DFT results

Formula	Symmetry	Case	Method	Remark	Result
the reaction HI* → H* + I* on Si-terminated tetragonal WSi2(112)	-	-	harmonic transition-state theory on RPBE//rev-vdW-DF2	-	log10 k_fwd (s⁻¹) at 200 °C 11.9; log10 k_fwd (s⁻¹) at 300 °C 12.0; log10 k_fwd (s⁻¹) at 400 °C 12.0; log10 of the reverse rate coefficient in s⁻¹ per surface site at 300 °C, for unit coverages of the reacting species -3.4; log10 of the fraction of gas-phase collisions with the surface that lead to reaction at 300 °C -3.3
gas-phase reaction Al(CH3)Br2 → AlBr + CH3Br	-	-	transition-state theory on ωB97M(2)//PBE0-D3(BJ) with Lindemann falloff	the same calculation in ωB97M-V missed its lab check on main-group rates; the program warned about an electronic state	log10 of the pressure-dependent rate constant in s⁻¹ at 300 °C and 100 Pa of N₂ -24.6
scission of surface-bound CHOH into surface-bound CH and OH on Ir(111)	-	-	r2SCAN+rVV10//rev-vdW-DF2	the same calculation in rev-vdW-DF2 missed its lab check	activation barrier relative to the adsorbed reactant 0.56 eV
V_O + S near the interface of a-SiO₂ on a-InGaZnO₄ (model 2)	-	at a depth of 0.5 Å in amorphous InGaZnO₄ from interface 1	HISS	one site in one model; includes a wider rearrangement of the stack; a lower structure may be missing; not checked against measurements	passivation reaction energy (negative if exothermic) exchanging atoms with orthorhombic S8 (Fermi level at mid-gap of amorphous InGaZnO4) 0.53 eV; energy of the passivation reaction with H₂S that releases H₂ (negative = exothermic), EF at midgap of amorphous InGaZnO₄ 1.02 eV
SiH₃(NiPr₂) adsorbed on the α-quartz SiO₂ (0001) surface (9.7 geminal silanols nm⁻²)	-	molecular adsorption, coverage 0.70 nm⁻²	rev-vdW-DF2//r2SCAN+rVV10	the same calculation in r2SCAN+rVV10 missed its lab check	energy of adsorption, negative when adsorption is favorable -0.61 eV
W	Im-3m	Zn on W's site at the top of the slip by 1/2[11-1] on (112)	PBEsol on r2SCAN geometries	not checked against measurements; the reference site may not be converged	segregation energy at the site closest to the fault plane (negative = bound) -0.859 eV
acetic acid adsorbed on bare MgO(100)	-	coverage 0.71 per nm², intact	r2SCAN+rVV10	at best metastable, as a reacted form is lower in r2SCAN+rVV10	minimum O-Mg distance between adsorbate O and surface Mg 2.17 angstrom; largest C-O bond length change upon adsorption -0.015 angstrom; maximum change in C–C bond length upon adsorption -0.008 angstrom; largest C-H bond length change upon adsorption 0.004 angstrom
β-Si3N4	P63/m	P on Si's site, in its lowest form at each charge	hybrid DFT (HSE06)	not checked against measurements	lowest eigenvalue of the elastic dipole tensor in charge state +1, with the Fermi level at the VBM (positive for lattice expansion) -6.5 eV; intermediate principal value of the elastic dipole tensor (positive = expansive) for charge state +1, Fermi level at the VBM -5.1 eV; largest elastic dipole eigenvalue at charge +1, Fermi energy at the valence-band maximum (positive if the lattice expands) -3.6 eV
the reaction MoO2Cl2* → MoO2Cl* + Cl* on Mo(110) precovered with 6.2 O per nm²	-	1.12 nm² cell	harmonic transition-state theory on optB88-vdW//rev-vdW-DF2	the same calculation in rev-vdW-DF2 missed its lab check on clean surfaces' barriers; the layer rearranges into a higher form than its reference, and a lower one may exist; an adsorbed state may be short-lived; it may split as it lands; no saddle, and the path may rise further; may be too fast, as any rise to the separated fragments isn't counted	log10 k_fwd (s⁻¹) at 200 °C 11.9; log10 k_fwd (s⁻¹) at 300 °C 12.0; log10 k_fwd (s⁻¹) at 400 °C 12.1
amorphous In-Zn oxide (In:Zn = 2:1)	-	In atom (bonded to 5 O; 3.39 Å from the defect) at interstitial H (charge +1; as a hydroxyl; nearest metals Zn at 2.3 Å, In at 2.6 Å, In at 2.6 Å, Zn at 2.6 Å and In at 2.9 Å)	HSE06 on r2SCAN geometries	such values missed their lab check, which had only other elements; a learned potential made the glass	C_Q(¹¹⁵In) -93 MHz
2×1 reconstructed (100) face of silicon with one OH and one hydrogen per dimer in a same-side arrangement along the row, after 3.4 OH groups per square nanometer are swapped for chlorine	-	recoil ejection of SiCl from the surface, SiCl with 3 Si-Si bonds to the surface given 10.19 eV of translational energy straight out along the normal, its Si starting 1.95 Å under the highest atom, single run in a 1.18 nm² cell at 0 K	r2SCAN molecular dynamics	-	kinetic energy of the SiCl centre-of-mass motion normal to the surface after 109.17 fs 1.09 eV; kinetic energy of the SiCl centre-of-mass motion normal to the surface after 139.97 fs 0.84 eV
a-Ga-Zn-O (cation ratio Ga:Zn = 1:5)	-	O atom (neighbours Ga at 1.98 Å (which has 5 O), Zn at 1.99 Å (4 O), Zn at 2.03 Å (5 O), Zn at 2.04 Å (5 O); 2.45 Å from the defect) at interstitial H (charge 0; as H on metal; nearest metals Zn at 1.7 Å, Zn at 1.8 Å, Zn at 3.0 Å, Zn at 3.1 Å and Zn at 3.3 Å)	HSE06 on r2SCAN geometries	a learned potential made the glass; this form is never the stable one in HSE06	Ns↑ − Ns↓ in the atom's PAW sphere 0.004 electrons; atomic p spin population (PAW sphere) 0.107 electrons
SiMe3(NMe2) adsorbed on GaN(0001), with OH on three in four of the top Ga atoms and H2O on the rest	-	molecular adsorption, coverage 0.95 nm⁻²	RPBE-D3//r2SCAN+rVV10	not checked against measurements; the slab has an unscreened polarization field; the surface is metastable, as it has a lower form; at best metastable, as a reacted form is lower in r2SCAN+rVV10	energy of adsorption, negative when adsorption is favorable -0.59 eV
rutile TiO2 with 1 Be for Ti and 1 O vacancy in 8 formula units	-	lowest arrangement found, stress-free, space group P1	DD-PBE0 on r2SCAN+rVV10 geometries	not checked against measurements	calculated E_gap 3.87 eV
MoO₂Br(ads) → MoO₂(ads) + Br(ads) on hexagonal MoSi₂(10-11) (Si termination)	-	-	rev-vdW-DF2	-	transition-state Mo–Br bond length for the bond being broken 3.43 angstrom; imaginary frequency of the transition state (magnitude, rigid slab) 58 1/cm; net adsorbate charge at the transition state from Bader analysis -2.29 e; E_ZPE(TS) − E_ZPE(IS) -0.01 eV
monoclinic zirconium dioxide	P2₁/c, #14	point defect Mo_{Zr}, spin-polarized, total moment 1 μB at charge state +1 and 2 μB at charge state 0	hybrid DFT (HSE06)	the host also self-traps holes; such barriers missed their lab check, and real ones can be far lower	nonradiative hole capture barrier in the Marcus approximation, charge state 0 before capture 0.67 eV